[DFT-r2SCAN] YNi2Zn4 (P42/mnm), (001) surface, 10.1 Å film: E_vac − EF = 4.24 eV
[DFT-HSE06] intermetallic Nb2Ni (I4/mcm, no. 140), (100)-oriented surface, 9.2 Å film: E_vac − EF = 3.58 eV
[DFT-PBEsol] intermetallic La3Pt2NiSn3, (10-10)-oriented film, about 13 Å thick (on the ordered crystal's own axes), with Lu for the outermost La: E_vac − EF = 3.76 eV
[r2SCAN+D4] intermetallic Cu2In (Cmcm, no. 63), (001)-oriented surface, 4.3 Å film: E_vac − EF = 4.49 eV
[HISS] rutile-type molybdenum(IV) oxide, (110)-oriented surface, 10.4 Å film: E_vac − EF = 5.60 eV; vs measured: MoO2 (P21/c): work function = 5.9 eV (photoemission spectroscopy)
[DFT-r2SCAN] intermetallic BaMg2Au (Cmcm, no. 63), (001)-oriented surface, 8.4 Å film: E_vac − EF = 3.16 eV
[optB88-vdW] intermetallic W5Mo (C2/m, no. 12), (110)-oriented surface, 12.0 Å film: E_vac − EF = 4.26 eV
[HSEsol] ordered W1.5Mo0.5Cr (P4/mmm, no. 123), (101)-oriented surface, 11.6 Å film: E_vac − EF = 4.26 eV
[r2SCAN+SOC] intermetallic Ti4MoIr3 (I4/mmm, no. 139), (100)-oriented surface, 4.4 Å film: E_vac − EF = 4.36 eV
[mBEEF] intermetallic TaPt5 (C2/m, no. 12), (110)-oriented surface, 14.1 Å film: E_vac − EF = 5.52 eV
[BEEF-vdW] intermetallic U2Rh2In (P4/mbm, no. 127), (100)-oriented surface, 11.3 Å film: E_vac − EF = 3.44 eV
[r2SCAN+SOC] intermetallic ScTi3In3 (P6_3/m, no. 176), (0001)-oriented surface, 7.0 Å film: E_vac − EF = 4.26 eV